DFT results

Crystal, System, Theory, Cl-W-H bond angle (min.) [degrees], Largest angle subtended at W by Cl and H [degrees], Angle H-W-H [degrees]
gaseous WH2Cl3⁻, "triplet, anion of: trichlorodihydridotungsten", ωB97X-D3(BJ), 85, 168, 76